Calculated properties

HCOOH* → COOH* + H* on Mo(321) precovered with 3.6 N(CH3)2/nm² (supercell area of 1.11 nm²) was studied in harmonic transition-state theory on rev-vdW-DF2 (remark: this method missed its lab check on clean surfaces' barriers), where its log10 of the forward rate constant in s⁻¹ at 200 °C equals 12.4, its log10 of the forward rate constant in s⁻¹ at 300 °C equals 12.5, its log10 of the forward rate constant in s⁻¹ at 400 °C equals 12.7 and its lg(k_rev/s⁻¹) at 300 °C, site-normalised, unit coverages equals 4.0.
Within harmonic transition-state theory on rev-vdW-DF2, *CH3CCH → *CH3CC + *H on Ni2Al3(10-11) (Al-terminated) (remark: this method missed its lab check on barriers) is found to have a log10 of the forward rate constant in s⁻¹ at 200 °C of -0.8, a log10 of the forward rate constant in s⁻¹ at 300 °C of 1.7, a log10 of the forward rate constant in s⁻¹ at 400 °C of 3.5, a lg(k_rev/s⁻¹) at 300 °C, site-normalised, unit coverages of 4.4 and a log10 γ at 300 °C, γ = reaction probability per gas-surface collision of 0.0.
the reaction H2* + Cl* → HCl* + H* on Al-terminated Al3Ti(110) precovered with 11.4 Cl per nm² (supercell area of 1.4 nm²) was studied in harmonic transition-state theory on rev-vdW-DF2 (remark: this method missed its lab check on clean surfaces' barriers; the surface itself rearranges; an adsorbed state may be short-lived; the layer rearranges into a lower form than its reference; the layer has a lower arrangement that the search missed; the barrier may be far too high, as the path may not begin at the reactant's lowest pose; the layer rearranges into a higher form than its reference, and a lower one may exist; may include a further rebuilding of the surface; a lower path, on which other bonds change too, may exist; a lower path may have been missed), where its log₁₀(k_1/s⁻¹), forward step, per site with θ = 1 for each adsorbed reactant, T = 200 °C equals -17.5, its log₁₀(k_1/s⁻¹), forward step, per site with θ = 1 for each adsorbed reactant, T = 300 °C equals -12.8 and its log₁₀(k_1/s⁻¹), forward step, per site with θ = 1 for each adsorbed reactant, T = 400 °C equals -9.6.
the reaction Rh(C2H4)2(Cp)* → Rh(C2H4)2* + (Cp)* on Rh(211) precovered with 7.9 NH per nm² (supercell area of 1.78 nm²) was studied in harmonic transition-state theory on rev-vdW-DF2 (remark: this method missed its lab check on clean surfaces' barriers; may be too fast, as any rise to the separated fragments isn't counted), where its log10 of the forward rate constant in s⁻¹ at 200 °C equals 1.5, its log10 of the forward rate constant in s⁻¹ at 300 °C equals 3.1 and its log10 of the forward rate constant in s⁻¹ at 400 °C equals 4.2.
BH3* → BH2* + H* on Ru(0001) already carrying 23.6 × 10¹⁴ B adatoms/cm² (supercell area of 1.02 nm²) was studied in harmonic transition-state theory on rev-vdW-DF2 (remark: this method missed its lab check on clean surfaces' barriers; the surface itself rearranges; the layer rearranges into a lower form than its reference; the layer has a lower arrangement that the search missed; the saddle has no imaginary mode on a rigid slab; counts from the reactant's rearranged layer; the top may be too high, as its layer is in a higher form than the reactant's; the search may have missed a lower arrangement of the layer), where its log10 of the forward rate constant in s⁻¹ at 200 °C equals 9.5, its log10 of the forward rate constant in s⁻¹ at 300 °C equals 10.1 and its log10 of the forward rate constant in s⁻¹ at 400 °C equals 10.5.
the reaction Si3H8* → SiH3SiHSiH3* + H* on Si-terminated tetragonal MoSi2(112) precovered with 1.8 C6H6 per nm² (1.65 nm² cell) was studied in harmonic transition-state theory on optB88-vdW//rev-vdW-DF2 (remark: the same calculation in rev-vdW-DF2 missed its lab check on clean surfaces' barriers), where its log10 of the forward rate constant in s⁻¹ at 200 °C equals 4.2, its log10 of the forward rate constant in s⁻¹ at 300 °C equals 5.4, its log10 of the forward rate constant in s⁻¹ at 400 °C equals 6.3 and its log10 of the reactive sticking coefficient at 300 °C, neglecting site blocking by the layer equals -3.7.
Within harmonic transition-state theory on RPBE//rev-vdW-DF2, the reaction Ir(MeCp)(cod)* → Ir(MeCp)* + cod* on Ir(111) precovered with 5.6 CO per nm² (1.61 nm² cell, cod: 1,5-cyclooctadiene) (remark: a lower path, on which other bonds change too, may exist; DFT didn't follow the whole path; may be too fast, as any rise to the separated fragments isn't counted; the reactant is unbound in this method, so this means little) is found to have a log10 of the forward rate constant in s⁻¹ at 200 °C of -11.7, a log10 of the forward rate constant in s⁻¹ at 300 °C of -7.2 and a log10 of the forward rate constant in s⁻¹ at 400 °C of -4.0.
Within harmonic transition-state theory on RPBE//rev-vdW-DF2, the dissociation of adsorbed CH3NC(CH3)(O)O into adsorbed CH3NC(CH3)O and O on Cu(111) is found to have a log10 of the forward rate constant in s⁻¹ at 200 °C of 12.3, a log10 of the forward rate constant in s⁻¹ at 300 °C of 12.4, a log10 of the forward rate constant in s⁻¹ at 400 °C of 12.5 and a lg(k_rev/s⁻¹) at 300 °C, site-normalised, unit coverages of -2.3.